{"compound": "amorphous phase of In-Ga-Zn-O with 2:1:2 cation stoichiometry", "system": "Zn atom (bonded to 5 O; 3.54 Å from the defect) at an O vacancy holding two H (charge +2; as one H on metal and a hydroxyl; the missing O was bonded to 2 In and 1 Zn; nearest metals In at 1.8 Å, Zn at 2.5 Å, Zn at 2.7 Å, In at 2.8 Å and Zn at 3.2 Å)", "method": "r2SCAN", "remark": "not checked against measurements; a learned potential made the glass; the structure isn't a minimum in HSE06; includes a lasting rearrangement of the glass; without the cell's charged background, about 0.2 eV higher per unit of positive charge; with the core hole its sign may differ", "Zn 1s binding energy shift in the initial-state approximation, relative to the Zn mean in the pristine film [eV]": -0.03, "Zn 1s binding energy shift without final-state effects, relative to the same atom in the absence of the defect [eV]": 0.10}
{"compound": "bare, unpassivated (001) surface of the C54 polymorph of TiSi2", "system": "surface Ti atom (bonded to 8 Si, and to N of the adsorbate; 0.1 Å above the adsorbate-free surface's top heavy atom) beside reacted ZrCp(NMe2)3 (split into C9H17N2Zr (on Si and Ti) and C2H6N (on Ti)), coverage 0.64 per nm²", "method": "r2SCAN on r2SCAN+rVV10 geometries", "remark": "the thin slab distorts; the surface is metastable, as it has a lower form; other products may be lower", "Q_Bader of Ti (ground state) [e]": 1.40, "Bader charge on Ti in the core-hole state, including the charge of the hole [e]": 0.99}
{"compound": "α-quartz SiO2", "space_group": "P3221", "system": "Al on Si's site next to a vacancy of O, net spin 0 μB at charge +1 and 1 μB at charge 0, in a metastable form at charge +1", "method": "r2SCAN", "remark": "it has rearranged away from the named sites; one charge is never the lowest (negative U); the carrier changes its orbital on the way; one vibration describes it poorly; such barriers missed their lab check, and real ones can be far lower", "height of the crossing point above the initial-state minimum in the configuration coordinate diagram, hole capture at q = 0 [eV]": 0.00, "Marcus barrier for hole capture in charge state 0 [eV]": 0.00}
{"compound": "ZrSiO4", "space_group": "I41/amd, #141", "system": "Y–Y complex (Y(Zr)–Y(Zr)), charge -1, spin 1/2, about Cs symmetry, nucleus: O with 1 Si at 1.62 Å, 1 Zr at 2.11 Å and 1 Y at 2.39 Å, 2.85 Å from the atom with the most spin, mean of 2 alike", "method": "DD-PBE0 on HSE06 geometries", "isotropic part of the ¹⁷O hyperfine tensor [MHz]": -2.79, "anisotropic ¹⁷O hyperfine coupling constant b (A∥ = a + 2b) [MHz]": -3.94, "CQ(¹⁷O) [MHz]": -3.23, "spin-up minus spin-down electron count in the atom's Voronoi cell [electrons]": 0.020}
{"compound": "amorphous oxide of Ga and Zn in the atomic ratio 1:2", "system": "O atom (bonded to 1 Ga and 3 Zn at 1.93 to 2.04 Å), defect-free, quenched sample 6", "method": "LAK on r2SCAN geometries", "remark": "such values missed their lab check; a learned potential made the glass", "C_Q(¹⁷O) [MHz]": 1.34}
{"compound": "amorphous oxide of In and Ga in the atomic ratio 1:1", "system": "O atom (bonded to 2 In and 1 Ga; 2.91 Å from the defect) at an O vacancy holding one H (charge +1; as H on metal; the missing O was bonded to 1 In and 2 Ga; nearest metals Ga at 1.9 Å, Ga at 1.9 Å, In at 2.4 Å, In at 3.4 Å and Ga at 3.5 Å)", "method": "r2SCAN", "remark": "such values missed their lab check; a learned potential made the glass", "C_Q(¹⁷O) [MHz]": 5.33, "EFG tensor asymmetry": 0.49}
{"compound": "zirconium sulfide (ZrS2)", "space_group": "P-3m1, #164", "system": "1T polytype, in shear on (0001) along [-1100], other stresses relaxed", "method": "r2SCAN+rVV10", "remark": "this method missed its lab check; the indices depend on the axes' setting, which may be turned 180° about c from the usual one", "τ_ideal (true shear stress, first peak) [GPa]": 0.89, "τ_ideal/G": 0.089}
{"compound": "Mo", "space_group": "Im-3m, #229", "system": "substitutional-interstitial Ta-H pair (Ta on the Mo site), 108-site supercell, 1.90 Å apart, sharing 2 host neighbours, H beside 3 Mo", "method": "PBEsol on rescaled r2SCAN geometries", "remark": "not checked against measurements", "binding energy (positive for attraction) [eV]": 0.033}